At the r2SCAN level, a tetragonal Mo4W2Ta(110) slab (space group I4mm, No. 107) (8.9 Å thick film) shows a work function Φ of 4.68 eV.
According to HSE06, a tetragonal AuPt2La2(101) slab (space group P4/mbm, No. 127) (12.1 Å thick film) has a calculated bandgap of 0.00 eV.
According to r2SCAN, a tetragonal AlTiN(100) slab (space group I-4m2, No. 119) (4.2 Å thick film) has a surface energy γ of 1.19 J/m^2.
According to PBEsol, trigonal Ag2LaSrGe2 (space group P-3m1, No. 164) has a density of states within about 0.2 eV of the Fermi energy of 0.652 states/eV per atom, a Hill-averaged shear modulus GH of 29.73 GPa, a Hill-averaged Young's modulus of 76.45 GPa, a stiffness matrix element C11 of 125.1 GPa, a stiffness matrix element C12 of 39.59 GPa and a stiffness matrix element C13 of 47.23 GPa.